DFT results

crystal, symmetry, theory, result, lab value
hexagonal close-packed Y, -, PBEsol, crystal density 4.722 g/cc; avg. NN distance rNN 3.482 Å; a-axis lattice constant 3.593 Å; c 5.593 Å; ⟨d⟩ from the Y site to its 12 NNs 3.537 Å, "density = 4.47 g/cm³ (hcp, 298 K), a = 3.648, c = 5.732 Å (α, 298 K)"
B2 ScRu, Pm-3m, PBEsol, crystal density 7.617 g/cc; avg. NN distance rNN 2.745 Å; a-axis lattice constant 3.169 Å; ⟨d⟩ from the Ru site to its 8 NNs 2.745 Å, "density = 7.4 g/cm³ (B2), a = 3.203 Å (CsCl type)"